At the r2SCAN+rVV10 level, the reaction Hf(NMe2)4 → C8H23HfN4* + H* (by C-H scission, on the surface's metal atoms; Hf(NMe2)4 = tetrakis(dimethylamido)hafnium) at a full inhibitor layer of 3-hexyne (bound by hexyne → C6H9* + ½ H2; 3.2 per nm²) on pristine cubic TaN(100), distorted (lateral cell area: 1.54 nm²) (remark: not checked against measurements; the ideal slab's distortion is peculiar to this cell) shows a transition-state energy (relative to the separated reactants) of 0.89 eV and a shift of the transition-state energy by the inhibitor (inhibited less uninhibited surface, each at its best site) of 4.31 eV.